r²SCAN ΔSCF on HSE06 geometries run on simulation model 2 of a non-crystalline SiO2 layer over non-crystalline InGaZnO4, Si atom (bonded to 3 O at 1.63 to 1.65 Å and 1 Si at 2.37 Å; 1.4 Å from the defect's centre; 5.6 Å into the amorphous SiO2 from the interface) at an O vacancy (charge 0; 5.7 Å into the amorphous SiO2 from the interface) in a stack (remark: atoms' shifts narrowly missed their lab check; one small model of the interface; the frozen core made Si's shifts 12% too large in test molecules) finished: Si 2p BE shift vs. the same atom without the defect = -0.68 eV
PBEsol ΔSCF on HSE06 geometries run on o-Hf0.5Zr0.5O2(100) on a-SiO2, Si atom (bonded to 3 O at 1.63 to 1.64 Å and 1 Si at 2.33 Å; 1.3 Å from the defect's centre; 5.2 Å into the amorphous SiO2 from the interface) at an O vacancy (charge 0; 5.8 Å into the amorphous SiO2 from the interface) in a stack (remark: atoms' shifts narrowly missed their lab check; one small model of the interface; the alloy is an ordered stand-in; the frozen core made Si's shifts 12% too large in test molecules) finished: Si 2p BE shift vs. the same atom without the defect = -0.61 eV, Si 2p initial-state shift referenced to the same atom without the defect = -0.21 eV, final-state contribution to the Si 2p core-level shift relative to the same atom without the defect = -0.40 eV
HSE06 ΔSCF run on Al2O3 on SiO2 (both amorphous), Si atom (bonded to 3 O at 1.64 Å and 1 Si at 2.50 Å; 1.3 Å from the defect's centre; 1.9 Å into the amorphous SiO2 from the interface) at an O vacancy (charge 0; 2.9 Å into the amorphous SiO2 from the interface) in a stack (remark: atoms' shifts narrowly missed their lab check; one small model of the interface; the frozen core made Si's shifts 12% too large in test molecules) finished: Si 2p BE shift vs. the same atom without the defect = -0.30 eV
r²SCAN ΔSCF on HSE06 geometries run on slab of Al0.25Ga0.75N with Si3N4-covered polar faces, Si atom (bonded to 3 N at 1.71 to 1.77 Å and 1 Se at 2.29 Å; bonded to the added Se; 2.1 Å into the amorphous Si3N4 from the interface at the metal face (0001) of Al0.25Ga0.75N) at an N dangling bond (backed by two Si and one Al) with Se in place of the N (charge +1; spin moment 1 μB; 1.4 Å into the amorphous Si3N4 from the interface at the metal face (0001) of Al0.25Ga0.75N) in a stack (remark: atoms' shifts narrowly missed their lab check; one small model of the interface; the mean of any spin-split line; its carriers may lie in a trap of the stack's own; the frozen core made Si's shifts 12% too large in test molecules) finished: silicon 2p binding energy minus its average over the interior of the amorphous Si3N4 lacking the defect = 0.08 eV
PBEsol ΔSCF on r²SCAN geometries run on zinc blende indium(III) phosphide, nearest-neighbor O_P–Si_In pair, charge 0, atom: Si with 1 O at 1.62 Å and 3 P at 2.28 to 2.37 Å, part of the defect (remark: such values missed their lab check; one k-point can split like atoms by about 0.3 eV; the frozen core may make Si's shifts 10 to 20% too large) finished: Si 2p core-level shift with respect to Si_In in the +1 charge state = -0.27 eV
PBEsol ΔSCF on HSE06 geometries run on Al2O3 on Si(001), Si atom (bonded to 1 H at 1.51 Å, 1 O at 1.67 Å and 2 Si at 2.35 to 2.37 Å; bonded to the added H; 0.5 Å into the Si from the interface) at an O vacancy with added 2 H (charge 0; 0.2 Å into the Si from the interface) in a stack (remark: atoms' shifts narrowly missed their lab check; one small model of the interface; includes a wider rearrangement of the stack; the frozen core made Si's shifts 12% too large in test molecules) finished: Si 2p binding energy shift with respect to the average in the interior of defect-free silicon = 1.05 eV, initial-state component of the Si 2p binding-energy shift, referenced to the average peak position inside the pristine silicon = 0.68 eV, final-state relaxation part of the Si 2p chemical shift vs. the average line inside defect-free silicon = 0.37 eV
r²SCAN ΔSCF on HSE06 geometries run on SiO2 on 4H-SiC(11-20), Si atom (bonded to 2 O at 1.62 to 1.63 Å and 2 C at 1.79 to 1.89 Å; 2.4 Å from the defect's centre; 0.1 Å into the amorphous SiO2 from the interface) at N on C's site with added H (charge 0; 2.1 Å into the 4H-SiC from the interface) in a stack (remark: atoms' shifts narrowly missed their lab check; one small model of the interface; the frozen core made Si's shifts 12% too large in test molecules) finished: Si 2p BE shift vs. the same atom without the defect = 0.45 eV
r²SCAN ΔSCF run on α-quartz GeO2 in P3121, Si on Ge's site next to Si on Ge's site, charge 0, atom: Si with 4 O at 1.62 to 1.63 Å, part of the defect (remark: such values missed their lab check; the frozen core may make Si's shifts 10 to 20% too large) finished: Si 2p core-level shift with respect to Si_Ge in the 0 charge state = 0.08 eV, initial-state term of ΔE_B(Si 2p) (reference: Si on the Ge site, defect charge 0) = 0.03 eV, final-state contribution to the Si 2p core-level shift relative to Si on the Ge site in charge state 0 = 0.05 eV
PBEsol ΔSCF on r²SCAN geometries run on silicon-I, nearest-neighbor Bi_Si–Bi_Si pair, charge 0, atom: Si with 3 Si at 2.32 to 2.36 Å and 1 Bi at 2.60 Å, 2.6 Å from the defect (remark: such values missed their lab check; one k-point can split like atoms by about 0.3 eV; the frozen core may make Si's shifts 10 to 20% too large) finished: Si 2p core-level shift (CLS) referenced to the ideal bulk crystal = -0.04 eV
HSE06 ΔSCF run on Si3N4 capped with SiO2, Si atom (bonded to 3 N at 1.70 to 1.71 Å and 1 Sb at 2.62 Å; bonded to the added Sb; 4.7 Å into the amorphous Si3N4 from the other interface) at a Si dangling bond (backed by three N) with Sb in place of the Si (charge -2; 6.5 Å into the amorphous Si3N4 from the interface) in a stack (remark: atoms' shifts narrowly missed their lab check; one small model of the interface; the defect has rebonded away from its first site; the frozen core made Si's shifts 12% too large in test molecules) finished: Si 2p BE shift vs. the same atom without the defect = -2.44 eV
PBEsol ΔSCF on HSE06 geometries run on slab of GaN with Si3N4-covered polar faces, Si atom (bonded to 2 N at 1.64 to 1.66 Å and 1 Si at 2.26 Å; 1.7 Å from the defect's centre; 4.6 Å into the amorphous Si3N4 from the interface at the Ga face (0001) of GaN) at an N vacancy (charge +1; 5.1 Å into the amorphous Si3N4 from the interface at the Ga face (0001) of GaN) in a stack (remark: atoms' shifts narrowly missed their lab check; one small model of the interface; includes a wider rearrangement of the stack; atoms move off their sites; a lower structure may be missing; the frozen core made Si's shifts 12% too large in test molecules) finished: silicon 2p binding energy minus its average over the interior of the amorphous Si3N4 lacking the defect = -0.37 eV, Si 2p initial-state shift with respect to the average binding energy in the interior of the amorphous Si3N4 without the defect = 0.19 eV, core-hole screening part of the silicon 2p XPS peak shift from the mean position inside the defect-free amorphous Si3N4 layer = -0.56 eV
HSE06 ΔSCF on r²SCAN geometries run on CuAu-type InGaAs2, nearest-neighbor Si_Ga–Va_As pair, In and Ga in alternate (001) planes (the real alloy is mostly random), charge 0, atom: Si with 3 As at 2.44 to 2.47 Å, part of the defect (remark: such values missed their lab check; one k-point can split like atoms by about 0.3 eV; the frozen core may make Si's shifts 10 to 20% too large) finished: Si 2p core-level shift with respect to Si_Ga in the +1 charge state = -1.43 eV
PBEsol ΔSCF on HSE06 geometries run on SiO2-capped Si0.75Ge0.25(001) pseudomorphically strained to silicon, Si atom (bonded to 3 O at 1.61 to 1.65 Å and 1 Si at 2.52 Å; 1.3 Å from the defect's centre; 5.6 Å into the amorphous SiO2 from the other interface) at an O vacancy (charge 0; 5.6 Å into the amorphous SiO2 from the interface) in a stack (remark: atoms' shifts narrowly missed their lab check; one small model of the interface; the alloy is an ordered stand-in; the frozen core made Si's shifts 12% too large in test molecules; includes this model's interface dipole) finished: Si 2p core-level shift (CLS) from the mean binding energy inside the Si0.75Ge0.25 in the absence of the defect = 3.40 eV, initial-state contribution to the Si 2p core-level shift relative to the mean line position inside defect-free Si0.75Ge0.25 = 1.61 eV, Si 2p CLS, final-state term (zero at the mean line inside defect-free Si0.75Ge0.25) = 1.79 eV
HSE06 ΔSCF on r²SCAN geometries run on 4H-silicon carbide, Ni_i center, 4H polytype, charge 0, atom: Si with 4 C at 1.86 to 1.97 Å and 1 Ni at 2.26 Å, 2.3 Å from the defect (remark: such values missed their lab check; the frozen core may make Si's shifts 10 to 20% too large) finished: Si 2p XPS chemical shift vs. the equivalent site in the defect-free crystal = 0.12 eV, Si 2p core-level binding energy shift relative to the average over Si sites in the perfect crystal = 0.10 eV
PBEsol ΔSCF on r²SCAN geometries run on a-HfO2/a-SiO2 MIM structure (TiN(001) electrodes, added O dose of 1.7 × 10¹⁴ atoms/cm²), Si atom (bonded to 3 O at 1.66 to 1.69 Å and 1 Ti at 2.87 Å; 1.1 Å from the defect's centre; 3.0 Å into the amorphous SiO2 from the electrode's outer plane) at an O vacancy (2.0 Å into the amorphous SiO2 from the electrode's outer plane) in a stack (remark: atoms' shifts narrowly missed their lab check; one small model of the interface; the stack has a lower, rebuilt form; the shift's zero is unsure by a few tenths of an eV; the frozen core made Si's shifts 12% too large in test molecules) finished: Si 2p CLS vs. the mean BE 3–5.5 Å from the metal in defect-free a-SiO2 = -2.02 eV, Si 2p initial-state BE shift relative to the average for atoms between 3 and 5.5 Å from the metal in pristine amorphous SiO2 = -1.09 eV, final-state contribution to the Si 2p core-level shift relative to the average line 3 to 5.5 Å from the metal in defect-free amorphous SiO2 = -0.93 eV
HSE06 ΔSCF on r²SCAN geometries run on β-silicon nitride in P63/m, hexagonal, nearest-neighbor Mg_Si–Si_N pair, charge +1, on the N site with 3 Si at 1.73 Å, atom: Si with 3 N at 1.88 to 2.02 Å, part of the defect (remark: such values missed their lab check; the frozen core may make Si's shifts 10 to 20% too large) finished: Si 2p core-level shift (CLS) referenced to the ideal bulk crystal = -0.50 eV
HSE06 ΔSCF run on nitrided Si(001)/SiO2 stack, Si atom (bonded to 1 O at 1.67 Å, 1 N at 1.71 Å and 2 Si at 2.34 Å; bonded to the added N; 1.2 Å into the Si from the interface) at a regular Si-Si bond with added NH (charge 0; 0.8 Å into the Si from the interface) in a stack (remark: atoms' shifts narrowly missed their lab check; one small model of the interface; the frozen core made Si's shifts 12% too large in test molecules) finished: Si 2p BE shift vs. the same atom without the defect = 0.31 eV
r²SCAN ΔSCF run on cubic boron arsenide, nearest-neighbor Be_B–Si_B pair, charge 0, atom: Si with 4 As at 2.26 to 2.29 Å, part of the defect (remark: such values missed their lab check; one k-point can split like atoms by about 0.3 eV; the frozen core may make Si's shifts 10 to 20% too large) finished: Si 2p core-level shift with respect to Si_B in the +1 charge state = -0.43 eV, initial-state term of ΔE_B(Si 2p) (reference: Si on the B site, defect charge +1) = -0.43 eV, final-state contribution to the Si 2p core-level shift relative to Si on the B site in charge state +1 = 0.00 eV
r²SCAN ΔSCF run on hafnium orthosilicate (HfSiO4) in I41/amd, tetragonal, vanadium replacing Hf, charge +1, atom: Si with 4 O at 1.62 to 1.66 Å, 3.5 Å from the defect (remark: such values missed their lab check; the frozen core may make Si's shifts 10 to 20% too large) finished: Si 2p core-level shift (CLS) referenced to the ideal bulk crystal = 0.39 eV, initial-state component of the silicon 2p XPS chemical shift, referenced to the defect-free host = 0.51 eV, core-hole screening component of the silicon 2p XPS chemical shift vs. the defect-free crystal = -0.12 eV
PBEsol ΔSCF on HSE06 geometries run on Si0.5Ge0.5 biaxially strained to match the underlying Si(001) substrate, Si atom (bonded to 2 Si at 2.38 Å and 1 Ge at 2.56 Å; 2.0 Å from the defect's centre; 0.7 Å into the Si from the interface) at a Si vacancy (charge -1; spin moment 1 μB; 0.7 Å into the Si0.5Ge0.5 from the interface) in a stack (remark: atoms' shifts narrowly missed their lab check; one small model of the interface; the mean of any spin-split line; includes a move of the unpaired electrons, which photoemission may not show; the frozen core made Si's shifts 12% too large in test molecules) finished: Si 2p BE shift vs. the same atom without the defect = -0.11 eV
PBEsol ΔSCF on HSE06 geometries run on SiO2-capped Si0.5Ge0.5(001) pseudomorphically strained to silicon, Si atom (bonded to 4 O at 1.53 to 1.69 Å; 1.5 Å from the defect's centre; 4.0 Å into the amorphous SiO2 from the interface) at an O dangling bond (backed by one Si) (charge -1; 5.5 Å into the amorphous SiO2 from the interface) in a stack (remark: atoms' shifts narrowly missed their lab check; one small model of the interface; the alloy is an ordered stand-in; the frozen core made Si's shifts 12% too large in test molecules; includes this model's interface dipole) finished: Si 2p core-level shift (CLS) from the mean binding energy inside the Si0.5Ge0.5 in the absence of the defect = 0.91 eV, initial-state contribution to the Si 2p core-level shift relative to the mean line position inside defect-free Si0.5Ge0.5 = -1.48 eV, Si 2p CLS, final-state term (zero at the mean line inside defect-free Si0.5Ge0.5) = 2.39 eV
r²SCAN ΔSCF run on amorphous SiO2 between TiN(001) electrodes with 1.7 more O per nm², Si atom (bonded to 1 H at 1.50 Å and 3 O at 1.60 to 1.71 Å; bonded to the added H; 2.6 Å into the amorphous SiO2 from the electrode's outer plane) at H on O's site (2.0 Å into the amorphous SiO2 from the electrode's outer plane) in a stack (remark: atoms' shifts narrowly missed their lab check; one small model of the interface; the frozen core made Si's shifts 12% too large in test molecules) finished: Si 2p BE shift vs. the same atom without the defect = -0.59 eV
HSE06 ΔSCF on r²SCAN geometries run on monoclinic HfO2 in P21/c, La on Hf's site next to Si on Hf's site, charge -1, atom: Si with 4 O at 1.63 to 1.70 Å, part of the defect (remark: such values missed their lab check; the frozen core may make Si's shifts 10 to 20% too large) finished: Si 2p core-level shift with respect to Si_Hf in the 0 charge state = -0.36 eV
PBEsol ΔSCF on r²SCAN geometries run on zinc blende gallium(III) arsenide in F-43m, cubic, nearest-neighbor S_As–Si_As pair, charge 0, atom: Si with 4 Ga at 2.37 to 2.39 Å, part of the defect (remark: such values missed their lab check; one k-point can split like atoms by about 0.3 eV; the frozen core may make Si's shifts 10 to 20% too large; less sure, as charge may have moved towards the hole) finished: Si 2p core-level shift with respect to Si_Ga in the +1 charge state = -2.41 eV